Calculated properties

## a-InGaO (In:Ga = 1:5), O atom (bonded to 1 In and 2 Ga; 2.60 Å from the defect) at interstitial H (charge +1; as a hydroxyl; nearest metals Ga at 2.4 Å, Ga at 2.6 Å, Ga at 2.9 Å, Ga at 2.9 Å and In at 3.1 Å)
r2SCAN results
remark: such values missed their lab check; a learned potential made the glass; includes a lasting rearrangement of the glass; the sign means little, as η is near 1
quadrupole coupling C_Q of ¹⁷O: -5.44 MHz
field-gradient asymmetry η: 0.94

## Sn_In defect near the interface between amorphous HfO2 and the amorphous In3GaZn2O8 beneath it, 0.9 Å into the amorphous In3GaZn2O8 from interface 2, at a site bonded to 6 O, Fermi level at the VBM of amorphous In3GaZn2O8, against grey Sn and tetragonal In
r2SCAN results
remark: one site in one model; not checked against measurements
formation energy (charge +1): -1.15 eV

## free sheet of graphene, one impact of a neutral 25 eV F atom, incident along the normal, on a line that passes 1.10 Å from C at the top and 1.11 Å from C at the top, slab at 0 K, depths below the host's highest atom, negative above it
r²SCAN molecular dynamics results
remark: one trajectory, not a mean
kinetic energy of the slab (at 0.6 fs): 0.00 eV
kinetic energy of the slab (at 4.4 fs): 0.00 eV
kinetic energy of the slab (at 8.2 fs): 0.03 eV
kinetic energy of the slab (at 12.9 fs): 0.88 eV
kinetic energy of the slab (at 14.8 fs): 2.40 eV
kinetic energy of the slab (at 21.4 fs): 10.26 eV

## gaseous ZrCp(OH), name: (cyclopentadienyl)(hydroxo)zirconium
binary-encounter-Bethe (BEB) theory on G0W0 levels//ωB97X-D3(BJ) results
remark: not checked against measurements
total electron-impact ionization cross section at 50 eV: 20.0 Å²
total electron-impact ionization cross section at 70 eV: 20.6 Å²
total electron-impact ionization cross section at 100 eV: 19.8 Å²
total electron-impact ionization cross section at 200 eV: 15.5 Å²
total electron-impact ionization cross section at 500 eV: 9.02 Å²
total electron-impact ionization cross section at 1000 eV: 5.45 Å²

## Ru [P63/mmc], Al-Cl pair (Al on Ru's site and Cl off-centre on a vacant Ru site), 96-site supercell, 3.68 Å apart, on lattice sites 4.27 Å apart, sharing 3 host neighbours, Cl beside 3 Ru
PBEsol on rescaled r²SCAN geometries results
remark: the same calculation in r2SCAN missed its lab check on indium's pairs in Cu and Ag; may include binding to the vacancy beside Cl; the interaction reaches far, so further shells and periodic images may matter
binding energy (positive if they attract): -0.080 eV

## amorphous-phase GeSe2, one triplet O2 molecule, deepest energy well in a single cell, centered 3.32 Å from the closest atom of the undisturbed matrix, with a closest contact of 3.17 Å between O and Se
PBE0-D3(BJ) on r²SCAN+rVV10 geometries results
remark: not checked against measurements; a learned potential made the glass; the search can miss sites where the gas takes an electron or reacts
solution energy (from the free gas, negative if bound): -0.11 eV

## ZnF2 (110) with one ZnF2 unit added, reaction Zn(OCH3)* + F* + CH3OH(g) → Zn(OCH3)2* + HF(g) at the added Zn atom (originally bonded to 5 F), surface unit cell of 1.65 nm²
ωB97M-V//r²SCAN+rVV10 results
remark: not checked against measurements
reaction energy of the ligand's uptake: 0.17 eV

## wurtzite AlN, yttrium-on-aluminum substitution next to a boron-on-aluminum substitution, charge 0, atom: Y with 5 N at 2.15 to 2.68 Å, part of the defect
HSE06 ΔSCF on r²SCAN geometries results
remark: such values missed their lab check, which had only other elements
core-level Y 3d binding-energy shift (relative to Y on Al's site at charge 0): 0.24 eV

## hydroxylated (101) face of α-cristobalite SiO2 with 4.9 OH nm⁻² present as single silanols, band of the O-H stretch of weakly hydrogen-bonded OH bonded to Si and Y (one mode per cell) at the reacting site after the step Y-O-H* + HfCl4 → Y-O-HfCl3* + HCl (earlier: YCp3 binds at O-H and loses Cp as CpH, then H2O replaces the grafted group's Cp with OH, releasing CpH (twice)), 1.6 nm² supercell
r²SCAN+rVV10 results
remark: such values missed their lab check in r2SCAN+rVV10; one OH had gained or lost an atom beforehand, which the equation doesn't show; the product may have lower forms; rough for a hydrogen-bonded group
anharmonic wavenumber (Morse estimate): 3419 cm-1

## CuAu-I ordered InGaAs2 [P-4m2], C on As's site next to interstitial H, In and Ga in alternate (001) planes (the real alloy is mostly random), charge 0, Cs symmetry, local vibrational mode: the 3rd highest of 6, a bend or wag of H across its bond to C
r2SCAN results
remark: the structure may be metastable in r2SCAN
isotope shift of the harmonic wavenumber (¹³C in place of ¹²C at the defect's C): -4.5 cm-1

## monoclinic P21/c ZrO2 with 6.25% cation-site Nd doping and 1.56% of O sites vacant for charge compensation, in-plane cell vectors of the polar phase's (001) plane scaled by 0% biaxial strain, own orientation of lowest energy, one special quasi-random Zr30Nd2O63 cell
PBEsol results
remark: not checked against measurements
mean static permittivity (at fixed strain): 20.9
static permittivity normal to the film (at fixed strain, with its long axis along the film's normal and its twofold axis in the film's plane): 17.4
mean optical permittivity: 5.28
lowest principal static permittivity (at fixed strain): 17.2
middle principal static permittivity (at fixed strain): 22.3
highest principal static permittivity (at fixed strain): 23.2

## amorphous In-Ga-Zn-O (In:Ga:Zn = 10:1:1), In atom (bonded to 5 O; to 6 O without the defect; 2.90 Å from the defect) at an O vacancy holding one H (charge +1; as H on metal; the missing O was bonded to 4 In; nearest metals In at 2.1 Å, In at 2.1 Å, In at 2.5 Å, In at 2.9 Å and Zn at 3.7 Å)
r2SCAN results
remark: such values missed their lab check, which had only other elements; a learned potential made the glass; the sign means little, as η is near 1
quadrupole coupling C_Q of ¹¹⁵In: 149 MHz
field-gradient asymmetry η: 0.99